Computed values

* LiBr, film, in (001) orientation,, around 14 angstroms thick, outermost lithium swapped out for silver: PBE+D3(BJ) electron affinity (EA) 3.7 eV
* ordered Mg0.5Zn0.5O (space group Cmmm, #65): PBE+D3(BJ) volume 13 Å³ per atom